{"compound": "CoNi3In4", "space_group": "Im-3m", "method": "DFT (r2SCAN)", "remark": "without LO-TO splitting", "maximum zone-center phonon frequency (no LO-TO splitting) [1/cm]": 218}